Computed values

Task: estimate the HSE06 result for the (001) O9V2Zn4 surface (space group P21, No. 4) (terminated by 2 O (out of 3 O) over O, V, a half-occupied layer of V, O, ZnO, O (out of 3 O) and 2 O, from the bulk band edges).
Answer: E_vac − E_VBM 9.90 eV

Task: estimate the HSE06 result for the (201) surface of Ca5MnO6 (space group C2/m) (ending in half a plane of Mn over O, from the bulk band edges).
Answer: E_vac − E_VBM 4.22 eV

Task: estimate the r2SCAN+rVV10 result for the (201) ordered SrSe0.25S0.75 surface (space group C2/m, No. 12) (terminated by a half-occupied layer of Se over Sr, from the bulk band edges).
Answer: E_vac − E_VBM 5.26 eV

Task: estimate the r²SCAN result for the (111) half-Heusler BiNiSc surface (space group F-43m, No. 216) (terminated by Bi over Ni, from the bulk band edges).
Answer: E_vac − E_VBM 4.63 eV